Compound & Case & Functional & Remark & Molecular adsorption energy (negative if bound) [eV] \\
\hline
α-cristobalite SiO2(101) surface with 4.9 Si-H groups per nm² & MoCl5 adsorbed, 1.63 nm² surface unit cell & r2SCAN+rVV10 & not checked against measurements & -0.46 \\
W(110) (clean surface) & HfCl4 adsorbed on a full inhibitor layer of butanal (bound by butanal → C4H7O* + ½ H2; 4.0 per nm²), less one molecule per cell,, 1.48 nm² surface unit cell & rev-vdW-DF2//r2SCAN+rVV10 & not checked against measurements & -1.97 \\